DFT results

Formula  Case  Theory  Smallest-magnitude principal value of the ¹³C hyperfine tensor [MHz]  ¹³C hyperfine tensor eigenvalue with the second-largest absolute value [MHz]  Largest-magnitude principal value of the ¹³C hyperfine tensor [MHz]  Core contribution to A_iso(¹³C) [MHz]
cubic diamond (C)  substitutional Zr atom, charge -1, spin 1/2, about D2d symmetry, nucleus: C with 4 C at 1.53 to 1.57 Å, 2.96 Å from the atom with the most spin, mean of 8 alike  HSE  5.54  5.75  6.99  0.35
4H-SiC  P at the C position adjacent to vanadium at the Si position, 4H polytype, charge +1, spin 1/2, on the quasi-cubic site of C and the quasi-cubic site of Si, about Cs symmetry, nucleus: C with 3 Si at 1.87 to 1.91 Å and 1 V at 1.89 Å, 1.89 Å from the atom with the most spin  HSE  -15.7  -16.3  -23.1  6.85